DFT results

According to rev-vdW-DF2, the splitting of CCHCHCHCC* into CCHCHCHC* + C* on Si-terminated TiSi(210) (b < c < a axis setting) (remark: not checked against measurements; the surface itself rearranges) has a reaction energy for separately adsorbed reactants and products of 0.68 eV.
According to LAK on r2SCAN geometries, an O atom (bonded to 3 Ga at 1.83 to 2.10 Å) in Ga₂O₃ in the amorphous phase (defect-free, quenched sample 5) (remark: such values missed their lab check; a learned potential made the glass) has a C_Q(¹⁷O) of 2.58 MHz.
At the r2SCAN with semicore states level, an O atom (bonded to 4 In at 2.09 to 2.25 Å) (the lower in coupling of 2 such) in amorphous In-Ga mixed oxide with a molar In-to-Ga ratio of 3:1 (defect-free, quenched sample 8) (remark: such values missed their lab check; a learned potential made the glass) shows a C_Q(¹⁷O) of -1.67 MHz.
According to DD-r2SCAN + one-dimensional multiphonon theory with HSE06 coupling, the nitrogen-nitrogen pair (N_O–N_O) in m-hafnium dioxide (on the O site with 3 Hf neighbours at a mean 2.08 Å and the O site with 3 Hf neighbours at a mean 2.08 Å, net spin 2 μB at charge +2 and 1 μB at charge +1) (remark: the spin is unsure; the host also self-traps holes; such values missed their lab check badly, and real capture can be far faster) has a direct multiphonon hole capture cross-section at 300 K, charge state +1 of 2.1e-23 cm².
At the HSE06 level, Be on C's site next to Ge on C's site in C (space group Fd-3m) (in its lowest form at each charge) shows a formation energy relative to the unstrained crystal at -1.5% hydrostatic volume strain, charge -1, Fermi energy at the valence band edge of 580 meV, a formation energy relative to the unstrained crystal at +1.5% hydrostatic volume strain, charge -1, Fermi energy at the valence band edge of -571 meV, a change in defect formation energy at -2% biaxial strain in the (001) plane, most favorable orientation, charge state -1, Fermi level at the VBM of 1196 meV, a change in defect formation energy at +2% biaxial strain in the (001) plane, most favorable orientation, charge state -1, Fermi level at the VBM of -1610 meV, a change in defect formation energy at -1% strain under uniaxial stress along [110] for charge state -1, most favorable orientation, Fermi level at the VBM of 206 meV and a change in defect formation energy at +1% strain under uniaxial stress along [110] for charge state -1, most favorable orientation, Fermi level at the VBM of -466 meV.
At the collision theory for hard spheres 5 Å across level, the vapor-phase conversion of Nb(CH₃)₂Cl₃ and Al(CH₃)₃ into Nb(CH₃)₃Cl₂ and Al(CH₃)₂Cl by exchange of ligands (remark: not checked against measurements; no saddle was found, and the real rate may be far lower) shows a base-10 logarithm of an upper limit to the limiting high-pressure rate constant k∞ in cm³ molecule⁻¹ s⁻¹ at 100 °C of -9.5, a base-10 logarithm of an upper limit to the limiting high-pressure rate constant k∞ in cm³ molecule⁻¹ s⁻¹ at 200 °C of -9.5, a base-10 logarithm of an upper limit to the limiting high-pressure rate constant k∞ in cm³ molecule⁻¹ s⁻¹ at 300 °C of -9.4 and a base-10 logarithm of an upper limit to the limiting high-pressure rate constant k∞ in cm³ molecule⁻¹ s⁻¹ at 400 °C of -9.4.
According to r2SCAN, a Ga atom (with a share of the trapped electrons; neighbours O at 1.87, 1.93 and 2.00 Å; nearest metal In at 2.74 Å; 2.22 Å from the defect) at an O vacancy holding one H (charge -1; as H on metal; the missing O was bonded to 1 In, 1 Ga and 2 Zn; nearest metals In at 2.0 Å, Zn at 2.0 Å, Zn at 2.1 Å, Ga at 2.2 Å and Zn at 3.4 Å) in amorphous In-Ga-Zn-O (In:Ga:Zn = 1:1:2) (remark: such values missed their lab check; a learned potential made the glass; metals trap two of the electrons, and in HSE06 such forms are almost never as stable as charge +1) has a NQCC C_Q for Ga-71 of 27.2 MHz and an asymmetry parameter η of the electric field gradient tensor of 0.41.
According to HSE06 ΔSCF on r2SCAN+rVV10 geometries, a surface Si atom (bonded to 4 Si; 1.1 Å below the adsorbate-free surface's top heavy atom; one of 2 alike) beside reacted AlMe2Cl (split into CH3AlCl (on Si) and CH3 (on Si)) on bare Si(111), with adatoms and rest atoms (2×2) (coverage 0.65 per nm²) (remark: its lab check passed, but had no case like this; the real surface's full reconstruction is left out; other products may be lower) has a Si 2p3/2 binding energy (referenced to the vacuum level of the adsorbate-free surface, calibrated to one measured line) of 104.17 eV and a silicon 2p3/2 core-electron binding energy shift (ΔCEBE) from the same level in the substrate of 0.06 eV.
At the DD-r2SCAN level, the vacancy-sulfur pair (V_Al–S_N) in aluminium nitride (AlN) (net spin 1 μB at charge -1 and 0 μB at charge -2) shows a (-1/-2) level relative to the valence band maximum of 3.05 eV and a (-1/-2) level's depth below the conduction band minimum of 3.59 eV.
According to PBE0-D3(BJ) on r2SCAN+rVV10 geometries, the reaction Zr-O + CH3OH → Zr-OCH3 + H-O of one molecule with one Zr-O bond in ZrO₂ glass (at one 2.38 Å bond picked as typical, with the attacked Zr bonded to 6 O, and the leaving O to 4 Zr at angles of 86°, 92° and 92° to the bond) (remark: a learned potential made the glass; the molecule splits at another bond first) has a calculated Γ-point electronic gap of the cell in the reaction's final state of 5.73 eV.
According to r2SCAN+rVV10, a loss peak (mostly the umbrella of CH3 bonded to C) in the infrared difference spectrum (after less before, reacting groups only, field normal to the surface, 20 cm-1 line width) of the step ZnEt* → Zn* + Et* (earlier: ZnEt2 dissociates at its bond to Et) on adsorbate-free Ir(111) (1.0 nm² cell) (remark: not checked against measurements; noisy force constants; the product may have lower forms) has an IR int. loss (normalized per cell, height-matched single line) of 2.5 km/mol.
According to HSE06 ΔSCF on r2SCAN+rVV10 geometries, an In atom (in C2H6In; bonded to 2 C, and to 2 O of the surface) of the adsorbed product of the step O-H* + InMe3 → O-InMe2* + CH4 on α-quartz SiO₂(101̄0) with 7.6 vicinal silanols per nm² (coverage 0.76 per nm²) (remark: its lab check passed, but had no case like this; its calibration, in a metal, may not carry over; the product may have lower forms) has an In 3d5/2 binding energy (referenced to the vacuum level of the adsorbate-free surface, calibrated to one measured line) of 450.63 eV.
At the HISS level, a threefold-coordinated Ge with two Si and one Ge neighbours and an unpaired dangling bond, near SiO₂ on relaxed Si₀.₅Ge₀.₅(001) (0.5 Å into the Si0.5Ge0.5 from interface 2, total charge 0, reaction: Ge-H + HF → Ge-F + H2) (remark: one path at one site in one model; not checked against measurements) shows a forward barrier height of 1.70 eV.
At the HISS level, a near-interface Si dangling bond backed by three Si, Al₂O₃ on Si(001) (0.5 Å into the Si from interface 2, the lower (001) face of Si against Al2O3, total charge 0, reaction: among the atoms of Si-Cl + H2O, a step that breaks Si-Cl, Al-O and O-H and forms Si-O, Al-Cl and O-H) (remark: one path at one site in one model; the products have a lower arrangement; not checked against measurements) shows a final-state energy relative to the isolated neutral passivated site and gas-phase H₂O of -0.28 eV.
According to DD-PBE0, a substitutional chlorine impurity (Cl_O) in an amorphous oxide of In and Ga in the atomic ratio 1:5 (at an O site originally bonded to Ga at 1.87 Å, Ga at 1.89 Å, In at 2.13 Å) (remark: a learned potential made the glass; not checked against measurements; one site in one model; includes a lasting rearrangement of the glass) has a Fermi level, counted upwards from the conduction band minimum, at which the ion takes two electrons and parts into a neutral O vacancy and a distant ion (charge +1) of -0.15 eV.
According to r2SCAN, a Zn atom (bonded to 4 O; 2.71 Å from the defect) at interstitial H (charge +1; as a hydroxyl; nearest metals In at 2.7 Å, Zn at 2.7 Å, Zn at 2.8 Å, In at 2.8 Å and In at 2.9 Å) in amorphous In-Ga-Zn-O (In:Ga:Zn = 4:1:1) (remark: not checked against measurements; a learned potential made the glass; without the cell's charged background, about 0.2 eV higher per unit of positive charge; with the core hole its sign may differ) has an initial-state Zn 1s binding energy relative to the average for zinc in the defect-free film of 0.35 eV and an initial-state contribution to the Zn 1s binding energy shift, referenced to the same atom with no defect present of 0.15 eV.
At the rev-vdW-DF2 level, Rh(EtCp)(cod) adsorbed on Rh(211) precovered with 7.9 NH per nm² (1.78 nm² cell, cod: 1,5-cyclooctadiene) shows a Bader net charge Q_ads of -0.05 e, an adsorbate-induced work function change of -0.01 eV and a largest harmonic frequency of the adsorbed species of 3146 cm⁻¹.
According to r2SCAN, an interstitial manganese atom in niobium diboride (NbB₂) (space group P6/mmm, hexagonal) (remark: not checked against measurements; the ideal crystal is unstable in this method; it pushes an atom of B off its site) has a solution energy of Mn relative to bulk Mn of 6.04 eV.
At the HSE06 on r2SCAN+rVV10 geometries level, non-polar orthorhombic Hf₀.₇₅Zr₀.₂₅O₂ (space group Pbcn) doped with 3.12 cat.% Ge (stress-free, one quasi-random Hf23Zr8GeO64 cell) (remark: not checked against measurements) shows an energy of the highest filled state with respect to the polar Pca2_1 phase's, with the anions as the alignment reference of -0.38 eV and a CBM position referenced to the CBM of the polar Pca21 phase, using anion alignment of -0.17 eV.
According to rev-vdW-DF2 with HSE06 band edges, vanadium incorporated on the titanium sublattice in cubic strontium titanium oxide (space group Pm3̄m, cubic) (with the pure elements as reservoirs) (remark: not checked against measurements) has a defect formation energy at mid-gap of 1.50 eV and a favored charge state for the Fermi level at the gap center of 1 e.
At the rev-vdW-DF2 level, an ordered monolayer of the phosphonic acid C7H9O3P (R-PO(OH)2 → RPO3H* + ½ H2, R = benzyl) on bare Au(111) substrate (remark: not checked against measurements; without the herringbone reconstruction; a small difference, which magnifies errors) shows an incremental reaction energy per added molecule (3.43 → 3.92 nm⁻², negative if exothermic) of -0.2 eV and an incremental reaction energy per added molecule (3.92 → 4.58 nm⁻², negative if exothermic) of -0.8 eV.
At the PBEsol ΔSCF on r2SCAN+rVV10 geometries level, a surface Ti atom (bonded to 5 O, and to O of the adsorbate; 1.6 Å below the adsorbate-free surface's top heavy atom; one of 3 alike) beside intact adsorbed Hf(OMe)4 on hydroxylated (001) face of anatase-phase TiO₂ bearing 4.7 terminal OH groups per square nanometer (coverage 0.78 per nm²) (remark: its lab check passed, but had no case like this; the real surface's full reconstruction is left out; its calibration, in a metal, may not carry over; less sure for a transition metal in a compound) shows a Ti 2p3/2 binding energy (referenced to the vacuum level of the adsorbate-free surface, calibrated to one measured line) of 462.92 eV.
At the r2SCAN level, calcium incorporated on the aluminum sublattice in Ni₂Al₃ (space group P3̄m1, trigonal) (the lowest of the inequivalent sites, rich limits set by the pure elements or spontaneous vacancies, ignoring other compounds) (remark: not checked against measurements) shows a defect formation energy of dissolved Ca, Ni-rich chemical potentials, bulk Ca reference of 1.57 eV and a defect formation energy of dissolved Ca, Al-rich chemical potentials, bulk Ca reference of 2.63 eV.
At the RPBE//r2SCAN+rVV10 level, the reaction Ba(TMEDA)* + 2 F* → Ba vacancy + BaF2(TMEDA)(g) (TMEDA = tetramethylethylenediamine) at a top Ba atom (originally bonded to 7 F) on BaF2(111) (1.48 nm² cell) (remark: not checked against measurements) shows an energy to desorb the etch product of 3.48 eV.